First-principles data

P replacing Ni at a (011) twin boundary in NiSi (MnP-type) (1.51 solute atoms per nm²) was studied in DFT (r2SCAN) (remark: not checked against measurements), where its segregation energy from the same sort of site in bulk NiSi (negative if bound) at the most stable site equals -0.43 eV.
Within ωB97M-V//ωB97X-D3(BJ), the gas-phase dissociation InMe(SMe)⁺ → InMe + SMe⁺ (remark: not checked against measurements) is found to have a dissociation energy at 0 K of 4.43 eV.
an adsorbed layer of CN on Al-terminated Al₃Ti(110) (1.4 nm² cell) was studied in rev-vdW-DF2 (remark: the surface itself rearranges; lies above a mixture of thinner and denser layers in rev-vdW-DF2), where its work function at an adsorbate density of 5.7 nm⁻² equals 4.73 eV.
the reaction Ru(Me-amd)* + O* → Ru(CH3NC(CH3)NCH2)* + OH* on Ru(0001) (Me-amd: N,N'-dimethylacetamidinate) was studied in r2SCAN+rVV10//rev-vdW-DF2 (remark: this method puts whole depositions too far uphill), where its Δ_rE for separately adsorbed species equals 0.34 eV.
The removal of one surface atom as Cu(g) on initially bare Cu(100), after adsorbing 7.9 Br per nm² (1.01 nm² cell) was studied in r2SCAN+rVV10 (remark: not checked against measurements; an upper bound), where its E_removal (easiest site found, any ligands from the surface) equals 4.53 eV.
An O atom (bonded to 1 In, 1 Ga and 1 Zn; 3.33 Å from the defect) at interstitial H (charge -1; as H on metal; nearest metals Zn at 1.7 Å, Zn at 1.8 Å, Ga at 3.3 Å, In at 3.5 Å and In at 3.6 Å) in amorphous InGaZnO4 of low density (5.24 g/cm³) was studied in DFT (r2SCAN) (remark: not checked against measurements; a learned potential made the glass; usually not the lowest form at this charge; includes a lasting rearrangement of the glass; without the cell's charged background, about 0.2 eV higher per unit of positive charge; with the core hole its sign may differ), where its initial-state oxygen 1s core-electron binding energy minus its mean value in the film without defects equals 0.00 eV and its initial-state O 1s core-level binding energy shift relative to the same atom in the defect-free structure equals 0.16 eV.
a free-standing α-Ga₂O₃(011̄2) slab (corundum, R3̄c) with 8 cation layers (indexed on a 5.0 × 5.0 × 13.4 Å cell, with 3 H2O taken up on each face per 27 Å² cell) was studied in r2SCAN+rVV10 (remark: not checked against measurements; some molecules are loosely bound and turn easily; sensitive to the arrangement of H), where its abs. face-to-face vacuum-level offset equals 0.01 eV and its ΔIP vs. bare film (bulk VBM reference, mean of both surfaces) equals 1.01 eV.
Within harmonic transition-state theory on rev-vdW-DF2, dissociation of adsorbed C₂H₆ into C₂H₅* and H* on Si-terminated C54 TiSi₂(111) (remark: this method missed its lab check on barriers) is found to have a base-10 logarithm of the forward reaction rate constant in s⁻¹ at 200 °C of -2.4, a base-10 logarithm of the forward reaction rate constant in s⁻¹ at 300 °C of -0.1, a base-10 logarithm of the forward reaction rate constant in s⁻¹ at 400 °C of 1.5, a log10 of the reverse rate coefficient in s⁻¹ per surface site at 300 °C, for unit coverages of the reacting species of 2.1 and a log10 of the fraction of gas-phase collisions with the surface that lead to reaction at 300 °C of -12.3.
Within r2SCAN+rVV10, Gd-substituted polar orthorhombic ZrO₂ with Gd on 6.25% of cation sites and 1.56% of the O sites vacant to compensate it ((111) film at -2% biaxial strain, one quasi-random Zr30Gd2O63 cell, uniform polarization reversal with the polar and spacer layers swapping roles) (remark: the polar phase is strongly distorted) is found to have a mean anion travel with respect to the cation sublattice of 0.467 angstrom and a mean effective charge of an anion over its switching displacement of -2.00 e.
the cleavage of the Sn–O bond by NH₃ in water for the Sn(OH)₃-OSn(OH)₃ cluster model of SnO₂ (3 further explicit waters, etchant at 1 mol/L, a path on which the metal first binds the new group) was studied in ωB97M-V/C-PCM//B3LYP-D4 (remark: this method missed its lab check; the change with temperature is unreliable; the metal has fewer neighbors than in many solids, so may react far more easily than its film; the metal may hold too few waters; ωB97M-V's barriers on metals are below measured ones; forms with a further bridge, which can be much lower, were left out), where its log10 of the Eyring rate constant per bond (s⁻¹) at 80 °C and 1 M etchant equals 3.9.
Within B2GP-PLYP-D3(BJ)//ωB97X-D3(BJ), gaseous Mo(NtBu)F2 (name: (tert-butylimido)difluoromolybdenum) (remark: not checked against measurements; spin-contaminated) is found to have an IP_vert of 8.37 eV, an adiabatic ionisation energy of 7.76 eV and a VDE (anion) of 1.39 eV.
Within PBEsol (partly with r2SCAN force constants) + T-matrix and Boltzmann transport, Mn on Al's site in α-Al2O3 in R-3c (charge +1, 3 unpaired electrons, no free-carrier scattering, 1e20 defects/cm³, averaged over directions) (remark: the same calculation in r2SCAN missed its lab check on dopants that give free carriers; the defect's scattering is probably a little low; leaves out scattering by the defect's spin or reorientation) is found to have a κ_L (300 K, boundary MFP 20 nm) of 11.8 W/m-K, a κ_L (300 K, boundary MFP 100 nm) of 19.4 W/m-K and a κ_L (300 K, boundary MFP 1000 nm) of 28.4 W/m-K.